[rev-vdW-DF2] hydroxylated α-Al2O3(0001), with 15.3 bridging OH per nm², ordered monolayer of the aminosilane C15H35NSi (O-H* + R-SiMe2(NMe2) → O-SiMe2R* + HNMe2, R = undecyl), 3.41 molecules per nm², 2 per cell (remark: this kind of calculation missed its lab check): monolayer thickness (from the uncoated surface's top atom to the molecules', not counting H) = 11.2 Å
[optB88-vdW//r2SCAN+rVV10] Cu native-oxide surrogate, Cu2O(100) with 5.6 bridging OH per square nanometer, H2O adsorbed on a full inhibitor layer of acetic acid (bound by AcOH + OH* → C2H3O2* + H2O; 5.6 per nm²), 1.43 nm² cell (remark: r2SCAN+rVV10 missed its lab check on layers' densities and losses; the reference surface relaxed to a lower form): molecular adsorption energy (negative if bound) = -0.38 eV
[r2SCAN+rVV10] B/SiO2 (one atom on a pristine free-standing hexagonal bilayer), where it lands: harmonic wavenumber of the guest with the sheet held still (highest mode) = 187 cm-1, harmonic wavenumber of the guest with the sheet held still (2nd highest mode) = 184 cm-1
[optB88-vdW//rev-vdW-DF2] Al(CH2CHCH2)(N(CH3)2)2 on the Al/Ir-terminated IrAl(110) surface (remark: the same calculation in rev-vdW-DF2 missed its lab check): adsorption energy (negative if bound) = -3.68 eV, formation energy (against Al(s), CH4(g), NH3(g) and H2(g)) = 2.66 eV
[r2SCAN+rVV10] SiMe3(OEt) adsorbed on TiN(111), with a full layer of NH in the places of the next N, coverage 1.08 per nm², intact (remark: an idealized termination): net Bader charge on the adsorbate = -0.01 e, work function change on adsorption = -0.15 eV
[RPBE//rev-vdW-DF2] *CH3CHCH2 → *CH3CHCH + *H over Ir(111): activation barrier from the adsorbed reactant = 0.36 eV, energy of the transition state relative to the gas-phase reactant = -0.01 eV
[r2SCAN ΔSCF on r2SCAN+rVV10 geometries] bare a-InGaZnO4, surface Zn atom (bonded to 3 O, and to Cl of the adsorbate; 1.7 Å below the adsorbate-free surface's top heavy atom) beside intact adsorbed SiMe3Cl, coverage 0.86 per nm² (remark: its lab check passed, but had no case like this; one small patch, and a learned potential made the glass; at best metastable, as a reacted form is lower): core-level Zn 2p3/2 binding-energy shift (relative to the substrate's own line) = 0.50 eV, initial-state part of the Zn 2p3/2 shift (relative to the substrate's own line) = 0.48 eV, final-state (screening) part of the Zn 2p3/2 shift (relative to the substrate's own line) = 0.02 eV
[transition-state theory on rev-vdW-DF2//r2SCAN+rVV10] amorphous HfO2 with 6.7 OH per 100 Å² of surface, reaction O-[C5H13O2Si]* + MoO2Cl2 → O-MoO2Cl* + [C5H13O2Si]Cl* at a full inhibitor layer of trimethoxy(propyl)silane (bound by Si(nPr)(OMe)3 + H* → SiC5H13O2* + CH4O; 2.5 per nm²), less one molecule per cell,, 1.19 nm² cell, gas at 10 Pa (remark: not checked against measurements; one patch of a glass that a learned potential made; the product can fall back, so it assumes a further step that takes 1 s; with estimated vibrations): log10 of the net rate per site in s⁻¹, ignoring competing reactions (250 °C) = -8.1, log10 of the net rate per site in s⁻¹, ignoring competing reactions (400 °C) = -9.3, log10 of the net rate per site in s⁻¹, ignoring competing reactions (550 °C) = -10.1
[ωB97M-V//PBE0-D3(BJ)] gas-phase reaction InBr3(OMe2) → InBr3 + Me2O (remark: this method missed its lab check): bond dissociation enthalpy at 298 K = 92.4 kJ/mol, Gibbs energy of reaction at 298 K and 1 bar = 48 kJ/mol, Gibbs energy of reaction at 500 K and 1 bar = 16 kJ/mol, Gibbs energy of reaction at 700 K and 1 bar = -15 kJ/mol
[optB86b-vdW] a 3-layer stack of BN in Ab Bc Ab stacking, sites lettered from the bottom, anions in capitals (remark: not checked against measurements): lattice constant (fixed at the lone layer's) = 2.510 Å, interlayer binding energy (per interface) = 24.96 meV/Å², electrostatic potential step (vacuum above minus below) = 0.0 mV, out-of-plane 2D polarization (positive upward) = 0.000 pC/m
[r2SCAN+rVV10] freestanding (100)-oriented monoclinic Hf0.5Zr0.5O2 (P21/c) thin film with a thickness of 6 cation layers, Hf and Zr in alternate planes, with 1 × (O replaced by 2 F) on each face per 27 Å² cell (remark: not checked against measurements; the k-mesh can miss a band edge): ionisation energy (face with the higher vacuum level) = 9.10 eV, ionisation energy (face with the lower vacuum level) = 8.99 eV, electron affinity (face with the higher vacuum level) = 4.72 eV, electron affinity (face with the lower vacuum level) = 4.61 eV, calculated band gap (counting any surface states) = 4.4 eV
[transition-state theory on optB88-vdW//r2SCAN+rVV10] bare tungsten(110), Si2Cl6 adsorbed on a full inhibitor layer of butanethiol (bound by BuSH → C4H9* + S* + ½ H2; 2.7 per nm²), 1.48 nm² cell (remark: not checked against measurements; with estimated vibrations): Arrhenius activation energy of molecular desorption (400 °C) = 0.71 eV, log10 of the rate constant of molecular desorption in s⁻¹ (250 °C) = 10.0, log10 of the rate constant of molecular desorption in s⁻¹ (400 °C) = 11.5, log10 of the rate constant of molecular desorption in s⁻¹ (550 °C) = 12.5
[r2SCAN+rVV10] polar orthorhombic ZrO2 (space group 29) with cation-site Gd at 6.25% and compensating O vacancies on 1.56% of the O sublattice, (001) film at +2% biaxial strain, one quasi-random Zr30Gd2O63 cell, uniform polarization reversal with oxygen crossing the cation planes, through Pbcm (remark: 4f levels left out): volume per cation site (at the transition state) = 34.16 Å³, calculated band gap (at the transition state) = 3.2 eV
[PBE0-D3(BJ)/SMD//B3LYP-D4 with no outer waters and a literature proton hydration energy] H⁺ release from aqueous [Ni(HO2)(H2O)5]⁺ to form dissolved [Ni(HO2)(OH)(H2O)4], ligand, in any protonation state: peroxide (remark: the same calculation in ωB97M-V/SMD missed its lab check; the method's mean absolute error on like measurements is 4.1 log units): pKa at 25 °C = 13.2
[HSE06] β-silicon nitride in P63/m, No. 176, platinum atom occupying a silicon lattice site, net spin 1 μB at charge -1 and 0 μB at charge -2 (remark: the spin is unsure; such energies were too low in their lab check): vertical emission energy if radiative (electron capture at charge -1) = 1.75 eV, vertical photoionization energy (electron release from charge -2) = 3.48 eV, vertical emission energy if radiative (hole capture at charge -2) = 2.29 eV, vertical photoionization energy (hole release from charge -1) = 4.02 eV
[scalar-relativistic MP2] an isolated pair of neutral O and Sr atoms, lowest electronic state found, classical scattering by the repulsive part of the potential, by centre-of-mass energy (remark: not checked against measurements): momentum-transfer cross section (at 100 eV) = 2.62 Å², momentum-transfer cross section (at 300 eV) = 1.60 Å², momentum-transfer cross section (at 1000 eV) = 0.770 Å², momentum-transfer cross section (at 3000 eV) = 0.341 Å²